First-principles data

[HSE] near-interfacial V_O defect with one N atom added, a-ZrO2 on a-Al2O3, in the amorphous Al2O3, 0.1 Å away from interface 1 (remark: one site in one model; the defect moves or rebonds away from this site; a lower structure may be missing; an unsure charge correction; its depth differs with its charge; not checked against measurements): energy released on binding a free N atom, with the Fermi level at the valence-band maximum of amorphous ZrO2 = 7.00 eV